First-principles data

gas-phase dissociative electron attachment e⁻ + SiMe2(OiPr) → SiMe2⁻ + OiPr
functional: ωB97M-V//ωB97X-D3(BJ)
remark: not checked against measurements
thermochemical threshold at 0 K: 3.35 eV

a shorted capacitor of polar (Pca21) HfO2 (001) between IrAl(110) electrodes, 8 cation planes thick, CsCl-type IrAl strained to fit the film, abrupt single-domain model, polarization counted from cubic fluorite
functional: PBEsol with a finer k-mesh on r²SCAN+rVV10 geometries
remark: the same calculation in HSE06 missed its lab check; sensitive to the k-mesh
electron injection barrier at the electrode from which the polarization points away: 2.25 eV
n-type Schottky barrier with polarisation pointing towards the interface: 2.19 eV
hole Schottky barrier height with polarization pointing away from the interface: 2.14 eV
hole barrier height for polarization directed toward the interface: 2.21 eV

initially unpassivated copper (110) surface with hydrogen adsorbed to an areal density of 1.4 atoms/nm², reaction 1/2 H2(g) → H(surface), periodic surface cell, 0.72 nm² in area
functional: RPBE//r²SCAN+rVV10
remark: r2SCAN+rVV10 missed its lab check
mean reaction energy between zero coverage and this coverage: 0.02 eV

cyclo[C(CH2CH3)(SiCl)CHCHCHCH] adsorbed on Ni-terminated δ-Ni2Si(100) (axes b < a < c)
functional: RPBE//rev-vdW-DF2
remark: the same calculation in rev-vdW-DF2 missed its lab check
formation energy w.r.t. CH4(g) + SiH4(g) + HCl(g) + H2(g): 6.68 eV

Pb at the fcc Al Σ7 (321)[-111] symmetric tilt GB, solute coverage of one atom per 1.19 nm²
functional: DFT-PBEsol
remark: only its sign in r2SCAN was checked against measurements
free-surface minus interface segregation energy per solute atom (Rice-Wang, negative = embrittling), with the solute at its as-cleaved surface site: -0.55 eV

isolated N⁰–Mg⁰ atom pair, lowest electronic state found, relative to the separated-atom limit
functional: scalar-relativistic CCSD(T)
remark: not checked against measurements
interaction energy at a separation of 0.3 Å: 918.7 eV
interaction energy at a separation of 0.35 Å: 641.4 eV
interaction energy at a separation of 0.4 Å: 455.6 eV
interaction energy at a separation of 0.45 Å: 328.7 eV
interaction energy at a separation of 0.5 Å: 241.0 eV
interaction energy at a separation of 0.6 Å: 136.2 eV

O(2×1)/Mo(110) with threefold-hollow adsorption at θ_O = 0.5, O atom (bonded to C, and to 2 Mo of the surface) of intact adsorbed acetylacetone (enol), adsorbed at an areal density of 0.89/nm²
functional: r²SCAN+rVV10
remark: at best metastable, as a reacted form is lower
length of the O–C bond: 1.29 angstrom
shortest adsorbate–surface O–Mo distance: 2.24 angstrom
d_max(O–Mo) to the surface: 2.27 angstrom
height z (z = 0 at the top heavy atom of the adsorbate-free surface): 0.8 angstrom

a shorted capacitor of wurtzite GaN (0001) between CoAl(110) electrodes, 8 cation planes thick, CsCl-type CoAl strained to fit the film, abrupt single-domain model, at the interface that the polarization points away from
functional: r²SCAN+rVV10
remark: not checked against measurements
N_contacts/A for N(film)–Al(electrode): 9.1 per nm²
shortest N(film)–Al(electrode) distance: 1.94 angstrom
average N(film)–Al(electrode) bond length: 2.02 angstrom
N_contacts/A for N(film)–Co(electrode): 6.8 per nm²
shortest N(film)–Co(electrode) distance: 2.08 angstrom
average N(film)–Co(electrode) bond length: 2.17 angstrom

wurtzite AlN with Mg on 16.7% of the cation sites and Ge on 16.7% of the cation sites, stress-free, one quasi-random Al32Mg8Ge8N48 cell
functional: r²SCAN+rVV10
mean Z*⊥(Al), perpendicular to c: 2.56 e
mean c-axis Born effective charge of Al: 2.68 e
mean Z*⊥(Mg), perpendicular to c: 1.82 e
mean c-axis Born effective charge of Mg: 1.98 e
mean Z*⊥(Ge), perpendicular to c: 3.04 e
mean c-axis Born effective charge of Ge: 3.17 e

OSG (SiCOH) with a Si-CH2-Si to Si-O-Si ratio of 1:3 (Si32C16O48H32 cell), one triplet O2 molecule, TS geometry at one supercell's bottleneck, centred 1.78 Å from the nearest atom of the empty host, with a closest O–H contact of 2.22 Å
functional: r²SCAN+rVV10
remark: the glass is a bond-switching model; the search can miss sites where the gas takes an electron or reacts
molecular Bader charge: -0.02 e
spin moment on the molecule normalized to the free-molecule value: 0.99
molecular bond length d: 1.224 angstrom
largest single-atom displacement of the glass network: 0.58 angstrom
E_strain (glass): 0.11 eV

gas-phase reaction Nb(OEt)5 + SiH4 → NbH(OEt)4 + SiH3(OEt)
functional: CCSD(T)//PBE0-D3(BJ)
remark: not checked against measurements
reaction enthalpy at 298 K: 40.7 kJ mol⁻¹

monoclinic InGaZnO4 [P2/m], Hf on the In site complexed with the O self-interstitial, Ga and Zn ordered in rows, charge +2, spin 1/2, on the In site with 6 O at a mean 2.19 Å, about Cs symmetry, nucleus: Ga with 5 O at 1.86 to 2.22 Å, 2.22 Å from the atom with the most spin
functional: DFT-HSE06
⁶⁹Ga quadrupolar coupling constant CQ: 23.6 MHz
ηQ: 0.06
N↑ − N↓ in the atom's Voronoi cell: -0.001 electrons
l = 1 component of the spin population in the atom's PAW sphere: -0.001 electrons

aqueous-phase B–F hydrolysis of [BF3–F]⁻ with H3O⁺ acting as the acid, 1 M etchant, +3 explicit H2O, direct reaction, no adduct formed
functional: ωB97M-V/SMD//B3LYP-D4
remark: this method missed its lab check
complexation free energy at 25 °C (reactant complex minus separated reactants): 24.7 kJ mol⁻¹
relative Gibbs energy of the TS at 25 °C (B-O formation, B-F cleavage and 2 H transfers, separated reactants = 0): 119.3 kJ mol⁻¹
free energy of the product complex with respect to the isolated reactants at 25 °C: 51.4 kJ mol⁻¹

monoclinic WO3 [P21/c], Ga on the W site
functional: DFT-r2SCAN
remark: this charge state isn't settled
Bader charge on Ga for defect charge state q = +2: 2.07 e
Bader charge on Ga for defect charge state q = +1: 2.09 e
Bader charge on Ga for defect charge state q = 0: 2.10 e
Bader charge on Ga for defect charge state q = -3: 2.11 e

2H-AlN, H interstitial, charge 0, spin 1/2, about C3v symmetry, nucleus: Al with 4 N at 1.89 Å, 3.8 Å from the atom with the most spin, mean of 3 alike
functional: DFT-HSE06
remark: this charge is never the stable one
quadrupole coupling constant CQ(²⁷Al): 1.55 MHz
ηQ: 0.18
N↑ − N↓ in the atom's Voronoi cell: 0.003 electrons
l = 1 component of the spin population in the atom's PAW sphere: 0.001 electrons
d contribution to the site's PAW-sphere spin magnetisation: 0.001 electrons

gas-phase reaction BiMe2(NCO) → BiMe2 + NCO
functional: ωB97M-V//PBE0-D3(BJ)
remark: not checked against measurements
bond dissociation enthalpy at 298 K: 307.5 kJ mol⁻¹
ΔG (298 K, 1 bar): 261 kJ mol⁻¹
ΔG (500 K, 1 bar): 229 kJ mol⁻¹
ΔG (700 K, 1 bar): 196 kJ mol⁻¹